Calculations on cubic Ag₇Au in #225 with r2SCAN yield an interband ε2 (0.5 eV) of 27, an interband ε2 (0.75 eV) of 6.4, an interband ε2 (1 eV) of 2.7, an interband ε2 (1.25 eV) of 1.4, an interband ε2 (1.5 eV) of 0.79 and an interband ε2 (2 eV) of 0.34.

With r2SCAN, we obtain for orthorhombic Al₉Ca₃Zn₂ in #71 an interband ε2 (3 eV) of 18 and an interband ε2 (5 eV) of 4.2.

Calculations on hexagonal C₂Hf₃Zn in #194 with r2SCAN yield an interband ε2 (0.5 eV) of 40, an interband ε2 (0.75 eV) of 42, an interband ε2 (1 eV) of 41, an interband ε2 (1.25 eV) of 21, an interband ε2 (1.5 eV) of 17 and an interband ε2 (2 eV) of 12.

Calculations on orthorhombic AgAuZr in #44 with r2SCAN yield an interband ε2 (3 eV) of 10 and an interband ε2 (5 eV) of 11.

Calculations on cubic CuTiZn₂ in #216 with r2SCAN yield an interband ε2 (0.5 eV) of 5.7, an interband ε2 (0.75 eV) of 14, an interband ε2 (1 eV) of 21, an interband ε2 (1.25 eV) of 23, an interband ε2 (1.5 eV) of 24 and an interband ε2 (2 eV) of 13.

Calculations on tetragonal AgAu₂Mg₂ in #127 with r2SCAN yield an interband ε2 (3 eV) of 3.1 and an interband ε2 (5 eV) of 3.1.

Calculations on Mg2RhAg in P4/mmm with r2SCAN yield an interband ε2 (3 eV) of 9.4 and an interband ε2 (5 eV) of 3.0.

Calculations on tetragonal BaIn in #139 with r2SCAN yield an interband ε2 (0.5 eV) of 35, an interband ε2 (0.75 eV) of 29, an interband ε2 (1 eV) of 20, an interband ε2 (1.25 eV) of 25, an interband ε2 (1.5 eV) of 24 and an interband ε2 (2 eV) of 12.

With r2SCAN, we obtain for rhombohedral C₂NbSc₂ in #166 an interband ε2 (3 eV) of 9.0 and an interband ε2 (5 eV) of 8.6.

Calculations on orthorhombic Hf₃Rh₅ in #55 with r2SCAN yield an interband ε2 (3 eV) of 18 and an interband ε2 (5 eV) of 15.

Calculations on tetragonal InMg₂Sn₃ in #123 with r2SCAN yield an interband ε2 (0.5 eV) of 110, an interband ε2 (0.75 eV) of 72, an interband ε2 (1 eV) of 69, an interband ε2 (1.25 eV) of 46, an interband ε2 (1.5 eV) of 32 and an interband ε2 (2 eV) of 23.

Calculations on tetragonal Au₃La₂PdSi₄ in #115 with r2SCAN yield an interband ε2 (0.5 eV) of 49, an interband ε2 (0.75 eV) of 28, an interband ε2 (1 eV) of 24, an interband ε2 (1.25 eV) of 20, an interband ε2 (1.5 eV) of 15 and an interband ε2 (2 eV) of 19.

With r2SCAN, we obtain for monoclinic AlSiSr₂ in #11 an interband ε2 (0.5 eV) of 3.9, an interband ε2 (0.75 eV) of 8.2, an interband ε2 (1 eV) of 9.7, an interband ε2 (1.25 eV) of 10, an interband ε2 (1.5 eV) of 13 and an interband ε2 (2 eV) of 13.

Calculations on ScRh3Sn2 in P-3m1 with r2SCAN yield an interband ε2 (0.5 eV) of 45, an interband ε2 (0.75 eV) of 22, an interband ε2 (1 eV) of 16, an interband ε2 (1.25 eV) of 15, an interband ε2 (1.5 eV) of 14 and an interband ε2 (2 eV) of 13.

Calculations on tetragonal Ir₄Sn₆Zr in #121 with r2SCAN yield an interband ε2 (3 eV) of 19 and an interband ε2 (5 eV) of 13.

Calculations on triclinic Mo₅V₂W₂ in #2 with r2SCAN yield an interband ε2 (0.5 eV) of 48, an interband ε2 (0.75 eV) of 36, an interband ε2 (1 eV) of 40, an interband ε2 (1.25 eV) of 38, an interband ε2 (1.5 eV) of 35 and an interband ε2 (2 eV) of 26.

Calculations on tetragonal BPd₃Y in #99 with r2SCAN yield an interband ε2 (3 eV) of 11 and an interband ε2 (5 eV) of 6.8.

Calculations on tetragonal Au₃Ca₂Ga₄Pd in #115 with r2SCAN yield an interband ε2 (3 eV) of 5.2 and an interband ε2 (5 eV) of 6.0.

With r2SCAN, we obtain for orthorhombic BiLaRh₃ in #74 an interband ε2 (0.5 eV) of 65, an interband ε2 (0.75 eV) of 63, an interband ε2 (1 eV) of 47, an interband ε2 (1.25 eV) of 34, an interband ε2 (1.5 eV) of 32 and an interband ε2 (2 eV) of 21.

With r2SCAN, we obtain for monoclinic Hf₅N₄Zr in #12 an interband ε2 (0.5 eV) of 48, an interband ε2 (0.75 eV) of 37, an interband ε2 (1 eV) of 28, an interband ε2 (1.25 eV) of 25, an interband ε2 (1.5 eV) of 22 and an interband ε2 (2 eV) of 21.

With r2SCAN, we obtain for monoclinic ruthenium monosilicide in #14 an interband ε2 (0.5 eV) of 29, an interband ε2 (0.75 eV) of 24, an interband ε2 (1 eV) of 20, an interband ε2 (1.25 eV) of 18, an interband ε2 (1.5 eV) of 14 and an interband ε2 (2 eV) of 14.

With r2SCAN, we obtain for ThRuAsN in P4/nmm an interband ε2 (0.5 eV) of 1.4, an interband ε2 (0.75 eV) of 4.4, an interband ε2 (1 eV) of 4.4, an interband ε2 (1.25 eV) of 5.2, an interband ε2 (1.5 eV) of 7.6 and an interband ε2 (2 eV) of 19.

With r2SCAN, we obtain for orthorhombic B₄Ta₂V in #71 an interband ε2 (3 eV) of 15 and an interband ε2 (5 eV) of 10.

With r2SCAN, we obtain for SrMg4Rh2 in P42/mnm an interband ε2 (0.5 eV) of 46, an interband ε2 (0.75 eV) of 34, an interband ε2 (1 eV) of 35, an interband ε2 (1.25 eV) of 30, an interband ε2 (1.5 eV) of 24 and an interband ε2 (2 eV) of 15.

Calculations on SnGeSb2 in R-3m with r2SCAN+rVV10 yield an interband ε2 (0.5 eV) of 60, an interband ε2 (0.75 eV) of 65, an interband ε2 (1 eV) of 97, an interband ε2 (1.25 eV) of 38, an interband ε2 (1.5 eV) of 33 and an interband ε2 (2 eV) of 17.

Calculations on tetragonal InPt₉Sc₂ in #123 with r2SCAN yield an interband ε2 (3 eV) of 17 and an interband ε2 (5 eV) of 8.2.

With r2SCAN, we obtain for trigonal As₂CrHf in #164 an interband ε2 (0.5 eV) of 47, an interband ε2 (0.75 eV) of 31, an interband ε2 (1 eV) of 27, an interband ε2 (1.25 eV) of 33, an interband ε2 (1.5 eV) of 20 and an interband ε2 (2 eV) of 12.

Calculations on tetragonal Al₂NiPt in #123 with r2SCAN yield an interband ε2 (3 eV) of 11 and an interband ε2 (5 eV) of 6.7.

With r2SCAN, we obtain for orthorhombic Ge₂NbTaZr₂ in #71 an interband ε2 (3 eV) of 15 and an interband ε2 (5 eV) of 10.

With r2SCAN, we obtain for hexagonal AlC₂Nb₄S in #187 an interband ε2 (0.5 eV) of 76, an interband ε2 (0.75 eV) of 51, an interband ε2 (1 eV) of 53, an interband ε2 (1.25 eV) of 33, an interband ε2 (1.5 eV) of 22 and an interband ε2 (2 eV) of 14.

With r2SCAN, we obtain for hexagonal Co₃Si₂Sr in #191 an interband ε2 (3 eV) of 6.8 and an interband ε2 (5 eV) of 8.5.

Calculations on Y5ZnS4 in I4/m with r2SCAN yield an interband ε2 (3 eV) of 5.7 and an interband ε2 (5 eV) of 4.4.